Computed values

In-Ga-Zn oxide (amorphous, 2:1:3 metal atomic ratio), O atom (bonded to 1 In, 1 Ga and 2 Zn; to 2 In and 2 Zn without the defect; 3.79 Å from the defect) at an O vacancy (charge +2; the missing O was bonded to 1 In and 3 Zn; nearest metals Zn at 1.9 Å, Zn at 2.1 Å, In at 2.5 Å, Zn at 2.6 Å and Zn at 3.1 Å)
functional: LAK on r²SCAN geometries
remark: such values missed their lab check; a learned potential made the glass
¹⁷O quadrupolar coupling constant C_Q: -2.19 MHz

HCOO adsorbed on a (111) rhodium surface already carrying 1.9 acetylacetonate groups per square nanometer, 1.57 nm² cell, acac: acetylacetonate
functional: optB88-vdW//rev-vdW-DF2
remark: the same calculation in rev-vdW-DF2 missed its lab check on clean surfaces; the clean surface's cell may differ in width
coverage-induced change in adsorption energy from the clean surface (positive if weaker): -0.12 eV

β-Si3N4(0001) with 6.0 × 10¹⁴ NH2/cm² and 6.0 × 10¹⁴ NH/cm², etch step (*N)2(*NH)SiCl + HF(g) → (*N)(*NH)SiClF + *NH (HF breaking the Si-N back bond (to *N)), simulation box with 1.50 nm² in-plane area
functional: HSE06-D3(BJ)//r²SCAN+rVV10
remark: r2SCAN+rVV10 missed its lab check on barriers; a higher saddle may lie on the way; the saddle covers only a later part of the step
activation energy from the adsorbed state: 1.77 eV
ΔE‡ measured from the separated reactants: 1.02 eV

wurtzite beryllia, Li_Be defect, charge -1, atom: O with 3 Be at 1.58 Å and 1 Li at 1.81 Å, 1.8 Å from the defect
functional: DFT-r2SCAN
O Bader charge q (ground state): -1.69 e
O Bader charge variation ΔQ with respect to the perfect lattice: 0.03 e